* Ni3ZnO7 (space group No. 148), +2% biaxial strain parallel to (0001): PBEsol mean electron effective mass 2.38 m_e
* Al4ZrGeS10 (space group Amm2), -1% biaxial strain in the (100) plane: GLLB-SC (remark: doubtful) mean electron effective mass 1.08 m_e
* thortveitite-type In2Ge2O7 (space group C2/m): r2SCAN mean electron effective mass 0.26 m_e
* C8H32N4O16P4 (space group No. 82): TASK mean electron effective mass 1.12 m_e
* ordered TaInOBr0.5Cl3.5 (space group No. 1): rev-vdW-DF2 (remark: doubtful) mean electron effective mass 0.84 m_e
* ordered PbMg0.5Zn0.5Te2 (space group No. 6): TASK mean electron effective mass 0.57 m_e
* Sc3Y2Ga2N7 (space group R3m): EV93 mean electron effective mass 0.39 m_e
* C16H4F10N4 (space group P-1), at 1 GPa: r²SCAN+D3(BJ) (remark: doubtful) mean electron effective mass 2.78 m_e